{"formula": "Na4H4ClF7", "sg": "Cm", "xc": "HSE06", "energy of mixing from NaHF2 and NaHCl2 in the Pnnm structure [meV/atom]": 20.43}